According to r²SCAN, a W atom occupying an Al lattice site in purple plague (AuAl2) (Fm-3m, no. 225) (on 1 of 16 sublattice sites) has a unit-cell parameter a of 6.017 angstrom, a mean dopant–neighbour distance over the 4 closest atoms of 2.603 angstrom and a change in average atomic volume of 0.281 %.
According to r²SCAN, Cr3MnGa2 (P4mm, no. 99) has a unit-cell parameter a of 2.913 angstrom and a unit-cell parameter c of 8.506 angstrom.
At the PBEsol level, a thin (001)-oriented layer of LaPtGa2 (around 9 Å in thickness, indices relative to the ordered structure's axes) shows a unit-cell parameter a of 4.330 angstrom, a lattice parameter b of 17.92 angstrom, an avg. NN distance rNN of 2.645 angstrom and a separation of the outermost nuclei along the surface normal of 6.624 angstrom.
At the r²SCAN level, a Be atom occupying an Al lattice site in 211 MAX phase Ta2AlC (x_Be = 12.5%) shows a unit-cell parameter a of 3.072 angstrom, a unit-cell parameter c of 13.86 angstrom, a mean dopant–neighbour distance over the 12 closest atoms of 2.936 angstrom and a change in average atomic volume of -0.688 %.
According to r²SCAN, Sc4Pt2AgZn (R-3m, no. 166) has a unit-cell parameter a of 4.690 angstrom and a unit-cell parameter c of 23.02 angstrom.
At the r²SCAN level, a Bi atom occupying a Mo lattice site in BaMoO3 (P63/mmc, no. 194) (on 1 of 8 sublattice sites) shows a unit-cell parameter a of 5.868 angstrom, a unit-cell parameter c of 9.759 angstrom, a mean dopant–neighbour distance over the 6 closest atoms of 2.357 angstrom and a change in average atomic volume of 5.474 %.
At the r²SCAN level, Hf substituting for Pd in B2 PdAl (Pm-3m) (3.7% Hf) shows a unit-cell parameter a of 3.064 angstrom, a mean dopant–neighbour distance over the 8 closest atoms of 2.780 angstrom and a change in average atomic volume of 1.293 %.
At the r²SCAN level, a Ca atom occupying a Mg lattice site (site 2 of 2) in clinopyroxene magnesium metagermanate (on 1 of 8 sublattice sites) shows a unit-cell parameter a of 9.743 angstrom, a lattice parameter b of 8.973 angstrom, a unit-cell parameter c of 5.223 angstrom, a mean dopant–neighbour distance over the 6 closest atoms of 2.300 angstrom and a change in average atomic volume of 3.099 %.
At the PBEsol level, a W atom occupying a Pu lattice site in PuOsB2 (Pnma, no. 62) (on 1 of 8 sublattice sites) shows a unit-cell parameter a of 5.647 angstrom, a lattice parameter b of 5.286 angstrom, a unit-cell parameter c of 6.343 angstrom, a mean dopant–neighbour distance over the 13 closest atoms of 2.736 angstrom and a change in average atomic volume of -1.559 %.
At the PBEsol level, a Zn atom occupying a Co lattice site in Ca3ScCoO6 (R-3c, no. 167) (on 1 of 4 sublattice sites) shows a unit-cell parameter a of 9.129 angstrom, a unit-cell parameter c of 10.50 angstrom, a mean dopant–neighbour distance over the 6 closest atoms of 2.069 angstrom and a change in average atomic volume of 1.595 %.
According to r²SCAN, SrCu2AsSb (P4/nmm, no. 129) has a unit-cell parameter a of 4.461 angstrom and a unit-cell parameter c of 10.32 angstrom.
At the r²SCAN level, Ca3ScCu4 (P4/mmm, no. 123) shows a unit-cell parameter a of 3.444 angstrom, a unit-cell parameter c of 14.00 angstrom, a ρ_calc of 4.195 g/cm³, an avg. NN distance rNN of 2.910 angstrom and an average distance from Cu to its 8 nearest neighbors of 2.974 angstrom.
According to PBEsol, In4PAs3 (R-3m) has a unit-cell parameter a of 3.954 angstrom, a unit-cell parameter c of 38.98 angstrom, a ρ_calc of 6.748 g/cm³, an avg. NN distance rNN of 2.784 angstrom and a shortest interatomic contact of 2.744 angstrom.
According to HSE06, calcium monophosphide (P-62m, no. 189) has a unit-cell parameter a of 7.643 angstrom and a unit-cell parameter c of 5.712 angstrom.
According to PBEsol, a (110) film of Hf2NbGa (about 7 Å thick) has a unit-cell parameter a of 4.859 angstrom, a lattice parameter b of 6.286 angstrom, an avg. NN distance rNN of 2.844 angstrom and a separation of the outermost nuclei along the surface normal of 5.227 angstrom.
At the r²SCAN level, MoIr3Al2 (P4/mmm) shows a unit-cell parameter a of 2.878 angstrom, a unit-cell parameter c of 10.03 angstrom, a ρ_calc of 14.52 g/cm³, an avg. NN distance rNN of 2.603 angstrom and a shortest interatomic contact of 2.570 angstrom.
At the HSE06 level, MgCdSeTe (Cc, no. 9) shows a unit-cell parameter a of 8.876 angstrom, a lattice parameter b of 8.874 angstrom and a unit-cell parameter c of 7.675 angstrom.
According to r²SCAN, Na3LuCl6 (R-3, no. 148) has a unit-cell parameter a of 6.968 angstrom and a unit-cell parameter c of 18.37 angstrom.
According to r²SCAN, a Nb atom occupying an Al lattice site in A15 Mo3Al (Pm-3n, no. 223) (x_Nb = 25%) has a unit-cell parameter a of 4.988 angstrom, a mean dopant–neighbour distance over the 12 closest atoms of 2.822 angstrom and a change in average atomic volume of 2.340 %.
At the r²SCAN level, ZnV2O4 (R3m) shows a unit-cell parameter a of 5.882 angstrom and a unit-cell parameter c of 14.80 angstrom.
At the r²SCAN level, Mg6Cd15Sb2Te19 (Cm) (close pair) shows a unit-cell parameter a of 8.029 angstrom, a lattice parameter b of 13.94 angstrom, a unit-cell parameter c of 25.90 angstrom and a shortest Sb···Sb pair distance d_min of 3.013 angstrom.
According to r²SCAN, an Y atom occupying a Sr lattice site in strontium peroxide (Cmcm, no. 63) (on 1 of 12 sublattice sites) has a unit-cell parameter a of 5.207 angstrom, a lattice parameter b of 8.135 angstrom, a unit-cell parameter c of 4.846 angstrom, a mean dopant–neighbour distance over the 8 closest atoms of 2.384 angstrom and a change in average atomic volume of -1.553 %.
At the r²SCAN level, Sn2Si5C (Pm, no. 6) shows a unit-cell parameter a of 6.617 angstrom, a lattice parameter b of 3.852 angstrom and a unit-cell parameter c of 6.826 angstrom.
According to r²SCAN, P substituting for Hg in zinc-blende HgSe (F-43m) (1 in 16) has a unit-cell parameter a of 6.191 angstrom, a mean dopant–neighbour distance over the 4 closest atoms of 2.551 angstrom and a change in average atomic volume of 0.350 %.
According to r²SCAN, a Pb atom occupying a Sn lattice site in stannite copper cadmium tin sulfide (I-42m, no. 121) (on 1 of 4 sublattice sites) has a unit-cell parameter a of 5.603 angstrom, a unit-cell parameter c of 10.93 angstrom, a mean dopant–neighbour distance over the 4 closest atoms of 2.577 angstrom and a change in average atomic volume of 1.115 %.
At the PBEsol level, YAu2Zn5 (C2/m, no. 12) shows a unit-cell parameter a of 10.73 angstrom, a lattice parameter b of 7.536 angstrom, a unit-cell parameter c of 3.625 angstrom, a ρ_calc of 9.741 g/cm³, an avg. NN distance rNN of 2.627 angstrom and an average distance from Au to its 7 nearest neighbors of 2.635 angstrom.
According to r²SCAN, Zr2Ti3Si4 (P21/c, no. 14) has a unit-cell parameter a of 6.825 angstrom, a lattice parameter b of 6.817 angstrom and a unit-cell parameter c of 6.637 angstrom.
At the r²SCAN level, a S atom occupying a Sb lattice site in indium antimonide (on 1 of 16 sublattice sites) shows a unit-cell parameter a of 6.542 angstrom, a mean dopant–neighbour distance over the 4 closest atoms of 2.717 angstrom and a change in average atomic volume of -0.592 %.
At the r²SCAN level, LaPd2Al4Si (P4/nmm, no. 129) shows a unit-cell parameter a of 5.978 angstrom and a unit-cell parameter c of 8.286 angstrom.
According to r²SCAN, an Au atom occupying an As lattice site in orthorhombic Cu3AsS4 (on 1 of 4 sublattice sites) has a unit-cell parameter a of 7.403 angstrom, a lattice parameter b of 6.388 angstrom, a unit-cell parameter c of 6.163 angstrom, a mean dopant–neighbour distance over the 4 closest atoms of 2.395 angstrom and a change in average atomic volume of 0.675 %.
According to r²SCAN, a Bi atom occupying a Hf lattice site in Ca2HfO4 (Pbam, no. 55) (on 1 of 4 sublattice sites) has a unit-cell parameter a of 5.743 angstrom, a lattice parameter b of 9.872 angstrom, a unit-cell parameter c of 3.307 angstrom, a mean dopant–neighbour distance over the 6 closest atoms of 2.243 angstrom and a change in average atomic volume of 2.200 %.
At the r²SCAN level, Y3CuGeSe7 (P63, no. 173) shows a unit-cell parameter a of 10.27 angstrom and a unit-cell parameter c of 6.177 angstrom. Measurements on it find a = 10.237, c = 6.057 Å (hexagonal).